formula  symmetry  system  method  remark  result
h-BN-like GaN with 33.3% Lu substitution on the cation sublattice, layers constrained to be planar  -  clamped to the wurtzite phase's (0001) plane at 0% biaxial strain, one quasi-random Ga32Lu16N48 cell  HSE06 on r2SCAN+rVV10 geometries  this method missed its lab check  computed band-gap energy (counting any defect levels) 2.7 eV
gas-phase dissociative ionization e⁻ + Fe(dmbd)(CO)3 → Fe(CO)3 + dmbd⁺ + 2 e⁻  -  dmbd: 2,3-dimethylbutadiene  PBE0-D3(BJ)//ωB97X-D3(BJ)  not checked against measurements; the double hybrid and the other functionals disagree  0 K thermochemical threshold energy 10.64 eV
hexagonal La2O3(0001) hydroxylated to 10.0 OH groups/nm²  -  surface O atom (bonded to 2 La, and to Si of the adsorbate; accepting an H bond from O; level with the adsorbate-free surface's top heavy atom) beside the adsorbed product of the step O-H* + SiH3(NiPr2) → O-SiH3* + HNiPr2, coverage 0.83 per nm²  r2SCAN on r2SCAN+rVV10 geometries  one of several forms of this termination; the surface is metastable, as it has a lower form; the product may have lower forms; a little less sure, as it converged slowly  O Bader charge (core-hole state, incl. hole charge) -0.90 e
theta-Al2O3  -  defect pair of a vacancy on the aluminum sublattice and a hydrogen interstitial defect, charge 0, spin 1, on the Al site with 4 O at a mean 1.77 Å, about C1 symmetry, nucleus: Al with 6 O at 1.85 to 2.02 Å, 1.9 Å from the atom with the most spin, mean of 2 alike  r2SCAN on HSE06 geometries  -  ²⁷Al C_Q 3.27 MHz; integrated spin magnetization in the atom's Voronoi volume -0.006 electrons
Re  P6_3/mmc, #194  isolated [2-1-10] nanowire with a diameter of 0.74 nm, made, 8 atoms per repeat, 300 K, current along the wire, by projection on atomic spheres  r2SCAN meta-GGA  partly reconstructed from the ideal cut  relative contribution of under-coordinated atoms to the ballistic conductance 93.0 %
Zn2SiO4 (amorphous)  -  reaction Si-O + H2 → Si-H + H-O of one molecule with one Si-O bond, at one 1.62 Å bond picked for a low transition state, with the attacked Si bonded to 4 O, and the leaving O to 1 Si and 2 Zn at angles of 120° and 141° to the bond, with the molecule beside it, before it reacts  r2SCAN+rVV10  a learned potential made the glass  Bader charge on the attacked Si atom 3.24 e; Bader charge on the leaving O atom -1.49 e; Bader charge of the molecule's attacking hydrogen -0.01 e; q_Bader(transferred H) 0.01 e
Nb diffusion along the Σ17 (530)[001] symmetric tilt grain boundary in bcc Mo  -  -  DFT (PBEsol)  the same calculation in r2SCAN missed its lab check  substitutional niobium energy relative to the most stable niobium state there 0.00 eV; energy of the Nb_Mo–V_Mo pair relative to the most stable Nb state there 1.30 eV; E(Nb interstitial or interstitialcy) − E(most stable Nb state there) 1.63 eV
monoclinic HfO2  P2_1/c, #14  defect pair of a substitutional niobium impurity at the hafnium site and a substitutional yttrium impurity at the hafnium site, in its lowest form at each charge  HSE06 hybrid DFT  the supercell may bias an open shell's anisotropy; its two charges lie on unlike sites or axes; not checked against measurements  thermodynamic transition level ε(0/-1) relative to the valence band maximum at a hydrostatic volumetric strain of -1.5% 4.072 eV; thermodynamic transition level ε(0/-1) relative to the valence band maximum at a hydrostatic volumetric strain of +1.5% 3.984 eV; defect level E(0/-1) − E_v, (001) biaxial strain of -2% 4.206 eV; defect level E(0/-1) − E_v, (001) biaxial strain of +2% 3.884 eV; defect level E(0/-1) − E_v, uniaxially stressed along [100] to -1% strain 4.074 eV; defect level E(0/-1) − E_v, uniaxially stressed along [100] to +1% strain 3.962 eV
third intermediate in the aqueous cleavage of the Si-N bond of SiF3-NHSiF3 (a cluster model of silicon nitride) by F⁻  -  3 further explicit waters, etchant at 1 mol/L, associative path; at this point: adduct  ωB97M-V/SMD//B3LYP-D4  -  Wiberg bond order between the central Si and the leaving N 0.34; central Si atomic charge (IAO) 1.97 e; IAO charge on the leaving N -1.00 e; new-bond Si–O Wiberg index 0.59
YAG (Y3Al5O12)  -  substitutional bismuth impurity at the aluminum site, on the 16a site with 6 O neighbours at a mean 1.92 Å  r2SCAN with HSE06 band edges  a further charge may be stable  highest stable defect charge state 2 e; lowest stable net charge 0.00 e
ZrCp(NMe2)3 adsorbed on W(110), with half a layer of O in threefold hollows (2×1)  -  coverage 0.88 per nm², intact  rev-vdW-DF2  not checked against measurements; at best metastable, as a reacted form is lower in r2SCAN+rVV10  energy of adsorption, negative when adsorption is favorable -1.46 eV
NbSi2  P6_222, #180  substitutional lanthanum impurity at the silicon site  r2SCAN meta-GGA  not checked against measurements  defect formation energy of dissolved La, chemical potentials fixed by bulk La and bulk Si 4.48 eV
wurtzite GaN  P6_3mc, #186  defect pair of a substitutional tin impurity at the gallium site and a hydrogen interstitial defect, net spin 0 μB at charge +2 and 1 μB at charge +1, in a metastable form at charge +2  HISS + one-dimensional multiphonon theory with HSE06 coupling  one charge is never the lowest (negative U); the pair isn't bound at some charges; one vibration describes it poorly; such values missed their lab check badly, and real capture can be far faster  hole capture cross section by direct multiphonon emission at 300 K for the defect in charge state +1 1e-24 cm²
amorphous La2Si2O7  -  reaction La-O + H2 → La-H + H-O of one molecule with one La-O bond, at one 2.43 Å bond picked as typical, with the attacked La bonded to 8 O, and the leaving O to 1 Si and 2 La at angles of 108° and 157° to the bond  transition-state theory on r2SCAN+rVV10  not checked against measurements; a learned potential made the glass; other bonds change too; the search is unsure in glasses with a metal; includes the molecule's move from another atom, where it may react more easily; rough, as the saddle's unstable mode wasn't resolved; the attacked bond doesn't fully break; no tunnelling or back reaction  log10 of the first-order rate constant in s⁻¹ at 400 °C for a molecule adjacent to the bond 0.8; log10 of the first-order rate constant in s⁻¹ at 900 °C for a molecule adjacent to the bond 5.5
AlAs  F-43m, #216  Al-site Fe at the 90° As-core Shockley partial, Burgers vector 1/6⟨112⟩, line along ⟨110⟩, glide plane (111), core structure: glide set, with the double-period reconstruction, one defect per 16.1 Å of line  r2SCAN meta-GGA  this method missed its lab check in Si; includes the potential of a charged line, which depends on the cell  binding energy to the dislocation in charge state -1 (positive = attractive) 0.90 eV
amorphous In-Ga-Zn-O (In:Ga:Zn = 5:1:6)  -  Zn atom (bonded to 4 O; 3.03 Å from the defect) at an O vacancy holding one H (charge -1; as H on metal; the missing O was bonded to 1 In, 1 Ga and 2 Zn; nearest metals Ga at 1.5 Å, Zn at 1.9 Å, In at 2.0 Å, Zn at 2.7 Å and Zn at 2.8 Å)  LAK on r2SCAN geometries  such values missed their lab check; a learned potential made the glass; it may ionize in a larger cell; metals trap two of the electrons, and in HSE06 such forms are almost never as stable as charge +1  ⁶⁷Zn quadrupole coupling constant (C_Q) -20.1 MHz